Calculated properties

According to MACE-MPA-0 (machine-learned potential), TiCaN₂O₈ (space group No. 147) has a shear modulus (Hill average) of 30.58 GPa, a Young's modulus (Hill average) of 80.38 GPa, an elastic constant C11 of 137.8 GPa, an elastic constant C12 of 36.26 GPa, an elastic constant C13 of 48.43 GPa and an elastic constant C33 of 108.5 GPa.
According to SevenNet-0 (machine-learned potential), Cu₄HgS₅ (space group No. 82) has a shear modulus (Hill average) of 12.45 GPa, a Young's modulus (Hill average) of 35.44 GPa, an elastic constant C11 of 89.59 GPa, an elastic constant C12 of 68.06 GPa, an elastic constant C13 of 72.17 GPa and an elastic constant C33 of 85.40 GPa.
According to SevenNet-0 (machine-learned potential), HgCd₇SeTe₇ (space group No. 160) has a shear modulus (Hill average) of 10.06 GPa, a Young's modulus (Hill average) of 27.55 GPa, an elastic constant C11 of 50.93 GPa, an elastic constant C12 of 28.26 GPa, an elastic constant C13 of 25.67 GPa and an elastic constant C33 of 53.98 GPa.
At the PBEsol level, Zr₂LaNaO₆ (space group No. 146) shows a shear modulus (Hill average) of 67.73 GPa, a Young's modulus (Hill average) of 174.6 GPa, an elastic constant C11 of 260.2 GPa, an elastic constant C12 of 116.3 GPa and an elastic constant C13 of 85.20 GPa.
At the PET-OMAD-S (machine-learned potential) level, Sn₄CuAu₂ (space group No. 166) shows a shear modulus (Hill average) of 19.26 GPa, a Young's modulus (Hill average) of 53.29 GPa, an elastic constant C11 of 98.81 GPa, an elastic constant C12 of 64.00 GPa, an elastic constant C13 of 62.32 GPa and an elastic constant C33 of 114.6 GPa.
According to PET-MAD-S 1.6 (machine-learned potential), In₄N₂PSb (space group No. 38) has a shear modulus (Hill average) of 28.41 GPa, a Young's modulus (Hill average) of 76.20 GPa, a Poisson's ratio (Hill average) of 0.341, a Vickers hardness (empirical estimate) of 4.290 GPa, a longitudinal speed of sound in a polycrystal of 4.414 km/s and a transverse speed of sound in a polycrystal of 2.168 km/s.
According to PET-OMat-S (machine-learned potential), GaInAl2N4 (space group C2/m) has a shear modulus (Hill average) of 125.7 GPa, a Young's modulus (Hill average) of 313.9 GPa, a Poisson's ratio (Hill average) of 0.249, a longitudinal speed of sound in a polycrystal of 7.813 km/s, a transverse speed of sound in a polycrystal of 4.516 km/s and an elastic Debye temperature of 694.5 K.
At the PET-MAD-S 1.6 (machine-learned potential) level, Mo₄N₃ (space group No. 12) shows a shear modulus (Hill average) of 141.2 GPa, a Young's modulus (Hill average) of 364.5 GPa, a Poisson's ratio (Hill average) of 0.291, a longitudinal speed of sound in a polycrystal of 7.162 km/s, a transverse speed of sound in a polycrystal of 3.891 km/s and an elastic Debye temperature of 584.1 K.
At the Stillinger-Weber (force field) level, Hg4ZnSeTe4 (space group I-4m2) shows a shear modulus (Hill average) of 15.97 GPa, a Young's modulus (Hill average) of 42.94 GPa, an elastic constant C11 of 71.19 GPa, an elastic constant C12 of 30.28 GPa, an elastic constant C13 of 37.29 GPa and an elastic constant C33 of 61.63 GPa.
According to PET-OMat-S (machine-learned potential), Ni5In2Sn (space group I4/mmm) has a shear modulus (Hill average) of 32.58 GPa, a Young's modulus (Hill average) of 90.56 GPa, an elastic constant C11 of 143.0 GPa, an elastic constant C12 of 135.3 GPa, an elastic constant C13 of 129.5 GPa and an elastic constant C33 of 156.8 GPa.
According to SevenNet-l3i5 (machine-learned potential), WCuCa₂O₆ (space group No. 12) has a shear modulus (Hill average) of 38.74 GPa, a Young's modulus (Hill average) of 102.6 GPa, a Poisson's ratio (Hill average) of 0.324, a longitudinal speed of sound in a polycrystal of 5.161 km/s, a transverse speed of sound in a polycrystal of 2.634 km/s and an elastic Debye temperature of 377.7 K.
At the PET-MAD-S 1.6+D3(BJ) (machine-learned potential) level, Ga₄HgAs₄Se (space group No. 160) shows a shear modulus (Hill average) of 34.92 GPa, a Young's modulus (Hill average) of 88.22 GPa, an elastic constant C11 of 111.5 GPa, an elastic constant C12 of 36.10 GPa, an elastic constant C13 of 32.21 GPa and an elastic constant C33 of 136.5 GPa.
According to PBEsol, In₅LiS₄Se₄ (space group No. 111) has a shear modulus (Hill average) of 15.47 GPa, a Young's modulus (Hill average) of 39.34 GPa, an elastic constant C11 of 46.72 GPa, an elastic constant C12 of 32.48 GPa and an elastic constant C13 of 19.86 GPa.
According to PBEsol, K₄Na₂SbBi (space group No. 187) has a shear modulus (Hill average) of 9.66 GPa, a Young's modulus (Hill average) of 23.77 GPa, an elastic constant C11 of 31.18 GPa, an elastic constant C12 of 9.33 GPa and an elastic constant C13 of 6.19 GPa.
At the r2SCAN level, In₃Ru (space group No. 136) shows a shear modulus (Hill average) of 53.66 GPa, a Young's modulus (Hill average) of 135.3 GPa, an elastic constant C11 of 165.5 GPa, an elastic constant C12 of 63.78 GPa and an elastic constant C13 of 69.06 GPa.
At the PET-OMAD-S (machine-learned potential) level, MoMgN₂ (space group No. 156) (P3m1 order with 25% unlike pairs) shows a shear modulus (Hill average) of 112.5 GPa, a Young's modulus (Hill average) of 289.7 GPa, a highest zone-centre vibration of the computed cell of 779.9 cm⁻¹, an energy relative to the P63/mmc order of 411.5 meV/atom, a Poisson's ratio (Hill average) of 0.288 and a longitudinal speed of sound in a polycrystal of 7.766 km/s.
At the PBEsol level, Zn₂Ag₂F₇ (space group No. 12) shows a shear modulus (Hill average) of 7.88 GPa, a Young's modulus (Hill average) of 21.26 GPa, a Poisson's ratio (Hill average) of 0.348, a longitudinal speed of sound in a polycrystal of 2.712 km/s, a transverse speed of sound in a polycrystal of 1.308 km/s and an elastic Debye temperature of 174.8 K.
At the PET-OMat-S (machine-learned potential) level, Nb₃TaN₄ (space group No. 15) shows a shear modulus (Hill average) of 176.4 GPa, a Young's modulus (Hill average) of 449.2 GPa, a highest zone-centre vibration of the computed cell of 643.5 cm⁻¹, an energy relative to the Pmm2 order of -1.793 meV/atom, a Poisson's ratio (Hill average) of 0.273 and a longitudinal speed of sound in a polycrystal of 7.582 km/s.
According to PET-MAD-S 1.6 (machine-learned potential), Al4GaP3As2 (space group Cm) has a shear modulus (Hill average) of 44.29 GPa, a Young's modulus (Hill average) of 110.7 GPa, a Poisson's ratio (Hill average) of 0.250, a Vickers hardness (empirical estimate) of 6.687 GPa, a longitudinal speed of sound in a polycrystal of 6.382 km/s and a transverse speed of sound in a polycrystal of 3.686 km/s.
According to r2SCAN, CaCdPH (space group R-3m) (on the lattice of CaZnPH) has a shear modulus (Hill average) of 47.53 GPa, a Young's modulus (Hill average) of 121.5 GPa, an elastic constant C11 of 174.4 GPa, an elastic constant C12 of 81.33 GPa and an elastic constant C13 of 57.69 GPa.
At the MACE-MPA-0 (machine-learned potential) level, PdMn₇N₂ (space group No. 123) (remark: not the ground state) shows a shear modulus (Hill average) of 95.71 GPa, a Young's modulus (Hill average) of 237.3 GPa, an elastic constant C11 of 267.1 GPa, an elastic constant C12 of 76.52 GPa, an elastic constant C13 of 97.15 GPa and an elastic constant C33 of 296.0 GPa.
At the SevenNet-0 (machine-learned potential) level, Hg₃Cd₃S₂Se₄ (space group No. 156) shows a shear modulus (Hill average) of 11.97 GPa, a Young's modulus (Hill average) of 32.95 GPa, an elastic constant C11 of 61.14 GPa, an elastic constant C12 of 38.96 GPa, an elastic constant C13 of 32.71 GPa and an elastic constant C33 of 69.96 GPa.
At the MACE-MPA-0 (machine-learned potential) level, ZrAlFe2Ir2Ga2 (space group P-4m2) shows a shear modulus (Hill average) of 67.67 GPa, a Young's modulus (Hill average) of 180.0 GPa, an elastic constant C11 of 275.6 GPa, an elastic constant C12 of 95.25 GPa, an elastic constant C13 of 152.1 GPa and an elastic constant C33 of 237.6 GPa.
At the MACE-MPA-0 (machine-learned potential) level, V₂Zr₂CN₃ (space group No. 65) shows a shear modulus (Hill average) of 123.5 GPa, a Young's modulus (Hill average) of 318.9 GPa, a Poisson's ratio (Hill average) of 0.291, a longitudinal speed of sound in a polycrystal of 8.031 km/s, a transverse speed of sound in a polycrystal of 4.357 km/s and an elastic Debye temperature of 654.8 K.